Simulation summary

[r2SCAN+D3(BJ)] GeTeI in P-1: Γ-point frequency of the computational cell's topmost phonon branch = 277.5 cm⁻¹
[HSE06] MgCdSi2Sb3As in P1: Γ-point frequency of the computational cell's topmost phonon branch = 365.1 cm⁻¹, energy of mixing ΔE_mix (reference states: MgCdSi2As4 and MgCdSi2Sb4, both in space group I-4) = 11.81 meV atom⁻¹
[PBEsol] KAgCl2 in C2/m: Γ-point frequency of the computational cell's topmost phonon branch = 339.2 cm⁻¹
[r2SCAN+D3(BJ)] Au2Se2BrCl in P1: Γ-point frequency of the computational cell's topmost phonon branch = 323.2 cm⁻¹, energy of mixing ΔE_mix (reference states: AuSeCl and AuSeBr, both in space group P-1) = 0.276 meV atom⁻¹